Calculated properties

NiAl3 in P-6m2 was studied in LDA (remark: doubtful), where its mean Fermi velocity ⟨vF⟩ equals 5.863 10⁵ m/s. Within PBEsol, rhombohedral Al₄C₃ in R3̄m (-1.6% isotropic strain within the (0001) plane) is found to have a strain energy per atom of 8.359 meV per atom and a mean in-plane stress (negative in compression) of -7.503 GPa. Within r2SCAN, B11 TiAg in P4/nmm (+1.5% isotropic strain within the (001) plane) (remark: doubtful) is found to have a mean Fermi velocity ⟨vF⟩ of 3.078 10⁵ m/s and a strain energy per atom of 3.801 meV per atom. Within PET-OMat-S (machine-learned potential), CoCuAl2 in Fm-3m is found to have a B0 of 145 GPa.